Computed values

* AlIn5Ga2Te4Se4 (Pm): PET-MAD-S 1.6+D3(BJ) (machine-learned potential) bulk modulus 28 GPa
* cubic TaRuFeAl (F-43m, #216): DFT (PBEsol) bulk modulus 248 GPa
* Sc12Ga2AlZn (Imm2): PET-OMAD-S (machine-learned potential) bulk modulus 62 GPa
* tetragonal CsCuF3 (P4/mbm, #127): SevenNet-0 (machine-learned potential) bulk modulus 24 GPa
* tetragonal Ag3SiTe4 (I-42m, #121): MACE-MPA-0 (machine-learned potential) bulk modulus 34 GPa
* Y3NiLiCuAl3 (P-62c): PET-OMat-S (machine-learned potential) bulk modulus 69 GPa
* tetragonal Ti4NbN4 (I4/m, #87): PET-OMat-S (machine-learned potential) bulk modulus 242 GPa
* triclinic Cd4HgSeTe4 (P1, #1): Stillinger-Weber (force field) bulk modulus 44 GPa